Ti3Se4 (P6_3/m, #176) | PBEsol+DMFT | largest lasting moment of a d shell in the paramagnet 0.199 μB | largest instantaneous moment of a d shell 1.601 μB
MgCoF5 (C2/c, #15), gold substituting for magnesium, 1 out of 8 | DFT-r2SCAN (remark: not the ground state) | substitution energy 9.1 eV
monoclinic Lu2O3 (C2/m), (100) surface, 17.9 Å film | HISS | electron affinity 1.4 eV; vs observed: Lu2O3 (Ia-3): electron affinity = 2 eV
YbNi2Sn (Pm-3m) | AM05 | density of states within about 0.4 eV of the Fermi level 0.631 states/eV per atom
V2O5 (Fdd2, #43), nitrogen substituting for oxygen (site 1 of 3), 10% N substitution | DFT-r2SCAN (remark: doubtful: the cells may differ in a second way, such as a distortion that only some of them made, so their differences needn't come from the stated change) | change in volume per atom -4.777 %
Pd2Si (Fm-3m, #225), aluminum substituting for silicon, 1 out of 8 | MGGAC | density of states within about 0.4 eV of the Fermi level 0.424 states/eV per atom
Ti4NbCN4 (R3m, #160), neutral missing niobium atom, 40-atom simulation cell, with respect to the elemental phases | DFT-PBEsol (remark: doubtful) | formation energy 1.8 eV
HfZrTi2As2 (Cmcm, #63) | DFT-HSE06 | calculated band gap 0.0 eV
RbCo2Se2 (I4/mmm, #139), tellurium substituting for selenium, 1 out of 10 | DFT (LDA) | density of states within about 0.4 eV of the Fermi level 0.911 states/eV per atom | spin polarisation near the Fermi level 19.39 % | net spin moment of the cell 8.664 μB | largest spin moment on one atom 0.789 μB
Pd5Ni (R32) | MACE-MPA-0 (machine-learned potential) | bulk modulus 149 GPa
Au3InBi2 (C2/m, #12), magnesium substituting for indium, 1 out of 6 | DFT-PBEsol (remark: doubtful) | density of states within about 0.4 eV of the Fermi level 0.339 states/eV per atom
Ba2YbBiO6 (R-3, #148), neutral missing barium atom, 30-atom simulation cell, with respect to the elemental phases | DFT-PBEsol | formation energy 8.5 eV
CdHgZnTe3 (P3m1, #156), (11-20) surface plane, 9.0 Å thick | r2SCAN+D3(BJ) (remark: doubtful: it includes the strain energy of another functional's geometry) | surface energy 0.3 J/m²
KNaTeBr6 (P312, #149), (11-20) surface plane, 7.3 Å thick | DFT-HSE06 | ionization energy 7.1 eV
Y8C3N (R-3m, #166), hafnium substituting for yttrium (next to 2 C and 1 N), 12.5% Hf substitution | SCAN+rVV10 | density of states within about 0.4 eV of the Fermi level 0.715 states/eV per atom
Bi2AlGaO6 (Pcc2, #27) | DFT-PBEsol | formation energy -1.9 eV per atom